Simulation summary

## rhombohedral zirconium disulfide (ZrS2) (R-3m, rhombohedral)
HSE06+D3(BJ) results
calculated minimum direct energy gap: 2.430 eV

## stannite-type Cu2ZnSiTe4, -3% uniaxial strain along [110]
HSE06 results
calculated minimum direct energy gap: 1.083 eV
experiment: unstrained Cu2ZnSiTe4 (stannite, I-42m): band gap 1.47 eV (300 K, direct)

## trigonal Pb4Sn2Se5Te (P3m1, trigonal), +1.2% shear strain between [1-100] and [11-20]
OFR2 results
remark: doubtful: the gap is so narrow that the bands may be crossed or inverted
calculated minimum direct energy gap: 0.142 eV

## orthorhombic BaZn2O3 (Immm, orthorhombic), on the lattice of SrZn2O3
HSE06 results
calculated minimum direct energy gap: 3.855 eV